Simulation summary

With r2SCAN, we obtain for neutral v_P (site 4 of 5) in In3Al3P5As (P1) (periodic cell with 24 atoms) a mean outward shift of the defect site's first shell of neighbours of -0.099 Å and a largest shift of a host atom of 0.548 Å.
Calculations on neutral v_Nb in KAl2NbO6 (C2/c) (periodic cell with 40 atoms) with PBEsol (remark: doubtful: the cell isn't fully relaxed) yield a net spin moment of the cell of 5 μB and a largest spin moment on one atom of 0.874 μB.
Calculations on Cr_V (next to 1 Rh and 13 V) in V7Rh (I4/mmm) (1/28 substitution) with r²SCAN+rVV10 yield a substitution energy of 0.21 eV.
Calculations on SrCuCo2F8 (Cmmm) with HSE06 yield a calculated band gap of 2.84 eV.